{"formula": "orthorhombic CsMgH3", "xc": "r²SCAN", "minimum magnesium–hydrogen bond distance d_min [angstrom]": 1.86, "minimum cesium–hydrogen bond distance d_min [angstrom]": 3.09}
{"formula": "AgTa4Te8", "sg": "R-3m, No. 166", "xc": "r2SCAN+rVV10", "minimum tantalum–tellurium bond distance d_min [angstrom]": 2.79, "minimum silver–tellurium bond distance d_min [angstrom]": 2.93}
{"formula": "CuIn3Ga3Ge2", "sg": "P-62m, No. 189", "xc": "r²SCAN", "minimum copper–gallium bond distance d_min [angstrom]": 2.66, "minimum copper–indium bond distance d_min [angstrom]": 2.74, "minimum gallium–germanium bond distance d_min [angstrom]": 2.77}
{"formula": "NbCoIrGa", "sg": "F-43m, No. 216", "xc": "r²SCAN", "minimum cobalt–gallium bond distance d_min [angstrom]": 2.65, "minimum niobium–cobalt bond distance d_min [angstrom]": 2.65, "minimum niobium–iridium bond distance d_min [angstrom]": 2.65}
{"formula": "C7H9NO", "sg": "P2_1/c, No. 14", "xc": "r2SCAN+rVV10", "minimum hydrogen–nitrogen bond distance d_min [angstrom]": 1.02, "minimum hydrogen–oxygen bond distance d_min [angstrom]": 1.02, "minimum carbon–hydrogen bond distance d_min [angstrom]": 1.08, "minimum carbon–oxygen bond distance d_min [angstrom]": 1.37, "distance between nearest carbon atoms [angstrom]": 1.39}
{"formula": "La2Y2Mg", "sg": "C2/m, No. 12", "xc": "r²SCAN", "minimum yttrium–magnesium bond distance d_min [angstrom]": 3.31, "minimum lanthanum–magnesium bond distance d_min [angstrom]": 3.51}
{"formula": "Au5Al2", "sg": "C2/c", "xc": "r²SCAN", "minimum gold–aluminum bond distance d_min [angstrom]": 2.61}
{"formula": "Li2TlMnBr6", "sg": "R-3", "xc": "r2SCAN+U+rVV10", "minimum lithium–bromine bond distance d_min [angstrom]": 2.55, "minimum manganese–bromine bond distance d_min [angstrom]": 2.61, "minimum thallium–bromine bond distance d_min [angstrom]": 2.79}
{"formula": "ordered YGa2.5Al0.5", "sg": "I4/mmm, No. 139", "xc": "r²SCAN", "minimum gallium–aluminum bond distance d_min [angstrom]": 2.99, "distance between nearest gallium atoms [angstrom]": 2.99, "minimum yttrium–gallium bond distance d_min [angstrom]": 2.99}
{"formula": "CeCoPH", "sg": "P4/nmm, No. 129", "xc": "r²SCAN", "minimum cobalt–phosphorus bond distance d_min [angstrom]": 2.24, "minimum cerium–hydrogen bond distance d_min [angstrom]": 2.40}
{"formula": "K2Ce2MgSe6", "sg": "C2/m, No. 12", "xc": "r2SCAN+rVV10", "minimum magnesium–selenium bond distance d_min [angstrom]": 2.78, "minimum cerium–selenium bond distance d_min [angstrom]": 2.85, "minimum potassium–selenium bond distance d_min [angstrom]": 3.29}
{"formula": "Hf3RhSi3", "sg": "Cmcm, No. 63", "xc": "r²SCAN", "minimum rhodium–silicon bond distance d_min [angstrom]": 2.37, "distance between nearest silicon atoms [angstrom]": 2.39, "minimum hafnium–silicon bond distance d_min [angstrom]": 2.71}
{"formula": "LaCu4Zn2", "sg": "I4/mmm, No. 139", "xc": "r²SCAN", "distance between nearest copper atoms [angstrom]": 2.45, "distance between nearest zinc atoms [angstrom]": 2.55, "minimum lanthanum–copper bond distance d_min [angstrom]": 2.85}
{"formula": "CoPtSnO6", "sg": "P4_2nm, No. 102", "xc": "r2SCAN+U", "minimum platinum–oxygen bond distance d_min [angstrom]": 1.94, "minimum cobalt–oxygen bond distance d_min [angstrom]": 1.95, "minimum tin–oxygen bond distance d_min [angstrom]": 2.03}
{"formula": "Ba2MgZnBi4", "sg": "I-4m2, No. 119", "xc": "r2SCAN+rVV10", "minimum magnesium–bismuth bond distance d_min [angstrom]": 2.90, "minimum zinc–bismuth bond distance d_min [angstrom]": 2.90, "distance between nearest bismuth atoms [angstrom]": 3.27, "minimum barium–bismuth bond distance d_min [angstrom]": 3.62}
{"formula": "Bi(SO4)F", "sg": "Pnma", "xc": "r²SCAN", "minimum sulfur–oxygen bond distance d_min [angstrom]": 1.45, "minimum bismuth–fluorine bond distance d_min [angstrom]": 2.21}